DFT results

MgAuIn (P-62m), neutral In vacancy, 27-atom cell
functional: DFT (r2SCAN)
mean outward shift of the defect site's first shell of neighbours: -0.106 Å
largest shift of a host atom: 0.273 Å